DFT results

Formula, Symmetry, Case, Functional, Remark, Result
Sc5P4S, "I4/mmm, tetragonal", P = 6 GPa, EV93, -, density of states within about 0.2 eV of the Fermi level 0.193 states/eV per atom
Pt3Cu4, R3m, +1% biaxial strain in the (0001) plane, DFT (r2SCAN), -, "density of states within about 0.2 eV of the Fermi level 0.474 states/eV per atom; energy relative to the unstrained cell 3.056 meV/atom; mean in-plane stress, positive in tension 3.498 GPa"
Ta8Cr, I4/mmm, -, DFT-PBEsol, -, density of states within about 0.2 eV of the Fermi level 1.235 states/eV per atom
Zr2Cu2GeSiSb2, P-4m2, -, DFT-PBEsol, -, density of states within about 0.2 eV of the Fermi level 0.226 states/eV per atom; shear modulus (Hill average) 55.60 GPa; Young's modulus (Hill average) 143.7 GPa; elastic constant C11 196.3 GPa; elastic constant C12 86.99 GPa; elastic constant C13 89.41 GPa
Rb2Al2PbSn, "P4mm, tetragonal", +2.25% [110]/[001] shear strain, hybrid DFT (HSE06), doubtful, density of states within about 0.2 eV of the Fermi level 0.125 states/eV per atom
Mn5Au, "P-62m, hexagonal", -, AM05+SOC, -, "density of states within about 0.2 eV of the Fermi level 1.311 states/eV per atom; largest spin moment on one atom 3.525 μB; largest orbital moment on one atom, in size 0.056 μB"
Y3CuAg2Sn3, P-62m, on the lattice of Y3CuAg2Al3, DFT (LDA), -, density of states within about 0.2 eV of the Fermi level 0.581 states/eV per atom
Hf2TiTe6, C2/m, +1% biaxial strain in the (100) plane, SOGGA, -, density of states within about 0.2 eV of the Fermi level 0.351 states/eV per atom
Ti2PbN, "R-3m, rhombohedral", -, DFT-PBEsol, -, density of states within about 0.2 eV of the Fermi level 0.570 states/eV per atom; mean Fermi velocity 4.485 10⁵ m/s; shear modulus (Hill average) 59.74 GPa; Young's modulus (Hill average) 155.8 GPa; elastic constant C11 257.2 GPa; elastic constant C12 108.5 GPa
PtCuAl, Imma, at 2.5 GPa, DFT (r2SCAN), -, density of states within about 0.2 eV of the Fermi level 0.362 states/eV per atom
Mg4InSe5, "I4/mmm, tetragonal", -, DFT-PBEsol, -, density of states within about 0.2 eV of the Fermi level 0.064 states/eV per atom
Hf3Nb2C3N2, "I4/mmm, tetragonal", -, DFT-PBEsol, -, density of states within about 0.2 eV of the Fermi level 0.327 states/eV per atom; shear modulus (Hill average) 192.3 GPa; Young's modulus (Hill average) 470.8 GPa; elastic constant C11 540.0 GPa; elastic constant C12 218.4 GPa; elastic constant C13 112.7 GPa
Pd3Co3Ni, "I4mm, tetragonal", -, DFT-PBEsol, -, density of states within about 0.2 eV of the Fermi level 0.943 states/eV per atom; spin polarisation near the Fermi level -62.93 %; largest spin moment on one atom 1.913 μB
VPt7, "Fm-3m, cubic", P = 8 GPa, optPBE-vdW, -, density of states within about 0.2 eV of the Fermi level 1.459 states/eV per atom; spin polarisation near the Fermi level 27.79 %; largest spin moment on one atom 1.405 μB
TiTaNbN3, "P3m1, trigonal", -, DFT (r2SCAN), -, density of states within about 0.2 eV of the Fermi level 0.430 states/eV per atom
Sr2Zn3Al5, "P-4m2, tetragonal", (110) in-plane biaxial strain of +1.5%, hybrid DFT (HSE06), doubtful, density of states within about 0.2 eV of the Fermi level 0.307 states/eV per atom
HfFeIr2Co2Ga2, "P-4m2, tetragonal", -, hybrid DFT (HSE06), -, density of states within about 0.2 eV of the Fermi level 0.194 states/eV per atom; spin polarisation near the Fermi level 99.56 %; largest spin moment on one atom 3.353 μB
La2Rh2PdSn3, "Amm2, orthorhombic", -, DFT (r2SCAN), -, density of states within about 0.2 eV of the Fermi level 0.573 states/eV per atom
SrAlGe, "P-6m2, hexagonal", -, LDA+SOC, -, density of states within about 0.2 eV of the Fermi level 0.416 states/eV per atom; mean Fermi velocity 5.924 10⁵ m/s
ScNi4Zn, "F-43m, cubic", "+1.5% equibiaxial strain in (001), other strain components zero", HISS, -, "density of states within about 0.2 eV of the Fermi level 0.380 states/eV per atom; energy relative to the unstrained cell 6.123 meV/atom; mean in-plane stress, positive in tension 5.055 GPa"
Mg3Cu2Zn, Cmmm, -, DFT (LDA), -, density of states within about 0.2 eV of the Fermi level 0.311 states/eV per atom
Sc2InSe, "R-3m, rhombohedral", +3% [11-20] uniaxial strain, vdW-DF-C09, -, density of states within about 0.2 eV of the Fermi level 0.561 states/eV per atom; mean Fermi velocity 3.803 10⁵ m/s
NiAl4, I4/m, -1.2% biaxial strain in the (001) plane, DFT (r2SCAN), -, "density of states within about 0.2 eV of the Fermi level 0.396 states/eV per atom; energy relative to the unstrained cell 2.712 meV/atom; mean in-plane stress, positive in tension -2.710 GPa"
Pt7Cu, "Fm-3m, cubic", (001) in-plane biaxial strain of +3%, DFT-PBEsol, -, "density of states within about 0.2 eV of the Fermi level 1.276 states/eV per atom; energy relative to the unstrained cell 20.40 meV/atom; mean in-plane stress, positive in tension 7.281 GPa"
NiSbSe4, "C2/m, monoclinic", -, DFT-PBEsol, -, density of states within about 0.2 eV of the Fermi level 0.617 states/eV per atom
W2N, "P-31m, trigonal", in the unit cell of Cr2N, LDA+SOC, -, density of states within about 0.2 eV of the Fermi level 0.409 states/eV per atom
La2RhPt3Pb4, "P-4m2, tetragonal", -, DFT-PBEsol, doubtful, density of states within about 0.2 eV of the Fermi level 0.680 states/eV per atom
UCoGa5, "P4/mmm, tetragonal", "uniaxial [001] strain of +3%, laterally clamped", DFT (r2SCAN), -, "density of states within about 0.2 eV of the Fermi level 0.542 states/eV per atom; energy relative to the unstrained cell 9.750 meV/atom; uniaxial stress, positive in tension 5.985 GPa"
Pt3Se2, "R32, rhombohedral", -, DFT (LDA), -, density of states within about 0.2 eV of the Fermi level 0.373 states/eV per atom
ε-Ti2N, "P42/mnm, tetragonal", +4.5% [110]/[001] shear strain, DFT (LDA), -, density of states within about 0.2 eV of the Fermi level 0.475 states/eV per atom; energy relative to the unstrained cell 11.42 meV/atom; shear stress 6.891 GPa
Mg2NiAl, P63/mmc, -0.75% uniaxial strain along [1-100], MS-PBEl, -, density of states within about 0.2 eV of the Fermi level 0.331 states/eV per atom
Sn2Hg2SSeTe2, "R3m, rhombohedral", -, BEEF-vdW, -, density of states within about 0.2 eV of the Fermi level 0.229 states/eV per atom